{"formula": "hexagonal AgScZn", "sg": "P63/mmc, hexagonal", "xc": "DFT-r2SCAN", "imaginary part of the interband dielectric function at 3 eV": 7.6, "imaginary part of the interband dielectric function at 5 eV": 7.4}
{"formula": "cubic Br6InLiRb2", "sg": "Fm-3m, cubic", "xc": "r2SCAN+rVV10", "position of the highest-frequency peak in the bromine NQR spectrum [MHz]": 98.8}
{"formula": "Y3MgIr8", "sg": "R3m", "xc": "DFT-r2SCAN", "volume per atom [Å³ per atom]": 17.5}
{"formula": "orthorhombic BrClNi2Te2", "sg": "Pmm2, orthorhombic", "xc": "r2SCAN+rVV10", "distance between the nearest nickel and chlorine atoms [angstrom]": 2.31, "distance between the nearest nickel and bromine atoms [angstrom]": 2.40, "distance between the nearest nickel and tellurium atoms [angstrom]": 2.50}
{"formula": "NaCuSnS3", "sg": "P21/m", "xc": "DFT-r2SCAN", "electron effective mass for density of states calculations [m0]": 1.1, "CB effective density of states at room temperature [cm⁻³]": 3e+19, "ΔE to next CB [eV]": 0.13, "hole effective mass [m0]": 1.2, "hole density-of-states effective mass [m0]": 5.6, "effective density of states at the valence band edge at room temperature [cm⁻³]": 3.3e+20}
{"formula": "monoclinic C9H24Al2N2", "sg": "P2/c, monoclinic", "xc": "r2SCAN+rVV10", "hole mass parallel to the c-axis [m0]": 11, "hole eff. mass (b direction) [m0]": 14}
{"formula": "hexagonal GaInN2Zr4", "sg": "P-6m2, hexagonal", "xc": "DFT-r2SCAN", "bare intraband plasma frequency ħω_p [eV]": 3.37, "lowest principal unscreened plasma frequency [eV]": 1.63, "lowest plasmon energy [eV]": 14.68, "solar-weighted absorptance of an optically thick sample [%]": 45, "daylight transmission at 10 nm thickness [%]": 19, "spectral width of the hyperbolic regime [eV]": 0.00}
{"formula": "monoclinic ClHoI2", "sg": "C2/m, monoclinic", "xc": "r2SCAN+rVV10", "volume per atom [Å³ per atom]": 39.3}